First-principles data

The Pt 4f7/2 photoelectron line of PtLa (#63) was studied in HSE06, where its EB referred to the Fermi level equals 70.46 eV.

Within HSE06, the Zr 3d5/2 core level of rock-salt ZrC (Fm-3m) (remark: The crystal has few states at the Fermi level, so the lifted electron may raise that level in the supercell, and the energy with it. In r2SCAN such crystals' lines lay up to 0.8 eV above those with the electron taken out) is found to have an EB referred to the Fermi level of 177.95 eV.

Within r2SCAN, the Sc 2p core level of L12 ScAl3 (Pm-3m) (reference: scandium, in space group 194) is found to have an EB referred to the Fermi level of 398.05 eV, a XPS chemical shift of -0.25 eV, a ΔBE (initial-state contribution) of -0.50 eV and a screening contribution to the core-level shift of 0.25 eV.

Within r2SCAN, the S 2p photoelectron line of enargite-type Cu₃SbS₄ (reference: 2H-TaS2, in space group 194) is found to have an EB referred to the Fermi level of 162.06 eV, a XPS chemical shift of 1.25 eV, a ΔBE (initial-state contribution) of 1.38 eV and a screening contribution to the core-level shift of -0.13 eV.

Within r2SCAN, the Rh 3d core level of SrRh2 (Fd-3m) (reference: rhodium, in space group 225) is found to have an EB referred to the Fermi level of 306.21 eV, a XPS chemical shift of -0.99 eV, a ΔBE (initial-state contribution) of -1.05 eV and a screening contribution to the core-level shift of 0.06 eV.

Within r2SCAN, the N 1s core level of rock-salt HfN (Fm-3m) (reference: TiN, in space group 225) is found to have an EB referred to the Fermi level of 397.84 eV, a XPS chemical shift of 0.67 eV, a ΔBE (initial-state contribution) of 0.57 eV and a screening contribution to the core-level shift of 0.10 eV.

Within r2SCAN, the Cr 2p photoelectron line of CrGe (#198) (reference: chromium, in space group 229) is found to have an EB referred to the Fermi level of 573.43 eV, a XPS chemical shift of -0.83 eV, a ΔBE (initial-state contribution) of -0.86 eV and a screening contribution to the core-level shift of 0.03 eV.

The Ta 4f core level of rutile TaO2 (P42/mnm) (reference: tantalum, in space group 229) was studied in r2SCAN, where its EB referred to the Fermi level equals 24.26 eV, its XPS chemical shift equals 2.66 eV, its ΔBE (initial-state contribution) equals 2.83 eV and its screening contribution to the core-level shift equals -0.18 eV.

The W 4f photoelectron line of Ru₃W (#187) (reference: tungsten, in space group 229) was studied in r2SCAN, where its EB referred to the Fermi level equals 30.70 eV, its XPS chemical shift equals -0.70 eV, its ΔBE (initial-state contribution) equals -0.56 eV and its screening contribution to the core-level shift equals -0.14 eV.

Within r2SCAN, the Cu 2p photoelectron line of CuTi₂ (#139) (reference: copper, in space group 225) is found to have an EB referred to the Fermi level of 933.17 eV, a XPS chemical shift of 0.47 eV, a ΔBE (initial-state contribution) of 0.78 eV and a screening contribution to the core-level shift of -0.31 eV.

The Si 2p core level of Pt12Si5 (I4/m) (reference: silicon, in space group 227) was studied in r2SCAN, where its EB referred to the Fermi level equals 100.22 eV, its XPS chemical shift equals 1.43 eV, its ΔBE (initial-state contribution) equals 1.58 eV and its screening contribution to the core-level shift equals -0.15 eV.

The As 3d core level of NiAs-type AlAs (P63/mmc) (reference: arsenic, in space group 166) was studied in r2SCAN, where its EB referred to the Fermi level equals 40.02 eV, its XPS chemical shift equals -1.68 eV, its ΔBE (initial-state contribution) equals -1.68 eV and its screening contribution to the core-level shift equals -0.01 eV.

The Se 3d photoelectron line of cubic GeSe (reference: 2H-NbSe2, in space group 194) was studied in r2SCAN, where its EB referred to the Fermi level equals 54.59 eV, its XPS chemical shift equals 1.49 eV, its ΔBE (initial-state contribution) equals 1.27 eV and its screening contribution to the core-level shift equals 0.22 eV.

Within r2SCAN, the Ni 2p photoelectron line of L10 CuNi (reference: NiAl, in space group 221) is found to have an EB referred to the Fermi level of 851.71 eV, a XPS chemical shift of -1.09 eV, a ΔBE (initial-state contribution) of -0.62 eV and a screening contribution to the core-level shift of -0.47 eV.

The Al 2p photoelectron line of AlCo₂Si₂ (#164) (reference: aluminium, in space group 225) was studied in r2SCAN, where its EB referred to the Fermi level equals 72.07 eV, its XPS chemical shift equals -0.63 eV, its ΔBE (initial-state contribution) equals -1.03 eV and its screening contribution to the core-level shift equals 0.40 eV.

Within HSE06, the Y 3d5/2 photoelectron line of Al₂₀Ti₂Y (#227) is found to have an EB referred to the Fermi level of 155.53 eV.

The V 2p3/2 core level of BaVO3 (Pm-3m) was studied in r2SCAN+U, where its EB referred to the Fermi level equals 515.00 eV.

Within r2SCAN, the Si 2p photoelectron line of alpha-ZrSi (reference: silicon, in space group 227) is found to have an EB referred to the Fermi level of 98.84 eV, a XPS chemical shift of 0.05 eV, a ΔBE (initial-state contribution) of 0.26 eV and a screening contribution to the core-level shift of -0.21 eV.

The Ni 2p photoelectron line of Al₃Ni (#62) (reference: NiAl, in space group 221) was studied in r2SCAN, where its EB referred to the Fermi level equals 853.47 eV, its XPS chemical shift equals 0.67 eV, its ΔBE (initial-state contribution) equals 0.56 eV and its screening contribution to the core-level shift equals 0.10 eV.

Within r2SCAN, the Ti 2p photoelectron line of hexagonal Ti₅Si₃ (reference: titanium, in space group 194) is found to have an EB referred to the Fermi level of 453.70 eV, a XPS chemical shift of -0.10 eV, a ΔBE (initial-state contribution) of -0.18 eV and a screening contribution to the core-level shift of 0.08 eV.

Within r2SCAN, the Sn 3d core level of NbSn2 (Fddd) (reference: white tin, in space group 141) is found to have an EB referred to the Fermi level of 484.70 eV, a XPS chemical shift of -0.20 eV, a ΔBE (initial-state contribution) of -0.29 eV and a screening contribution to the core-level shift of 0.09 eV.

The Pt 4f core level of TaPt3 (Pmmn) (reference: platinum, in space group 225) was studied in r2SCAN, where its EB referred to the Fermi level equals 71.77 eV, its XPS chemical shift equals 0.70 eV, its ΔBE (initial-state contribution) equals 0.26 eV and its screening contribution to the core-level shift equals 0.44 eV.

Within r2SCAN, the O 1s photoelectron line of Nb₄SrO₆ (#123) (reference: IrO2, in space group 136) is found to have an EB referred to the Fermi level of 531.16 eV, a XPS chemical shift of 1.16 eV, a ΔBE (initial-state contribution) of 0.53 eV and a screening contribution to the core-level shift of 0.63 eV.

Within HSE06, the Al 2p3/2 photoelectron line of tetragonal Al₃Zr is found to have an EB referred to the Fermi level of 72.62 eV.